[r2SCAN+rVV10 with HSE06 band edges] 3R-molybdenum sulfoselenide in R3m, rhombohedral, Se-on-Mo antisite defect: ZPL energy for electron capture by the 0 charge state = 0.78 eV, reorganization energy for electron capture by the q = 0 defect = 0.04 eV, emission peak energy for radiative electron capture in charge state 0 = 0.74 eV, FWHM at 300 K of the luminescence from electron capture by a centre of charge 0 = 0.11 eV